Simulation summary

According to hybrid DFT (HSE06), In adatom on free-standing monolayer 2H-MoSe2 (remark: not checked against measurements) has a ΔEf (q = 0, solid In reference) of 1.36 eV.

According to PBE0-D3(BJ)//ωB97X-D3(BJ), the gas-phase reaction SiCl3(CH2CH2CH3) + HOSiH2OSiH2OH → SiCl2(CH2CH2CH3)(OSiH2OSiH2OH) + HCl (second reactant: a molecular model of a pair of neighbouring silanols; surface modeled: silica) (remark: not checked against measurements) has a 298 K reaction enthalpy of -39.8 kJ/mol.